Compound, Symmetry, Case, Method, Remark, Result
zirconium carbide, Fm-3m, "B at a vacancy trap on the Zr sublattice, B coordination: 4 C, host C off-site", r2SCAN, -, B Bader charge 1.46 e; boron atomic volume V from Bader partitioning 4.1 Å³
Mo3Si, Pm-3n, "interstitial B, most stable site, B next to 1 Si and 4 Mo", r2SCAN, -, B Bader charge -1.40 e; boron atomic volume V from Bader partitioning 9.9 Å³
h-boron nitride, -, "B–Mg defect pair (B_N–Mg_B), at the measured lattice, charge -1, atom: B with 3 B at 1.62 to 1.87 Å, part of the defect", r2SCAN, leaves out electrons in basins with no nucleus, B Bader charge q (ground state) -0.10 e; Δq_Bader(B) relative to the pristine bulk -2.32 e